Computed values

Within BEEF-vdW, ordered Zr0.5Ti0.5V5 (C2/m) (remark: doubtful: the cell and its end members may not have kept one structure) is found to have a formation energy referenced to the Cmmm phases of TiV5 and ZrV5 of 4.282 meV per atom.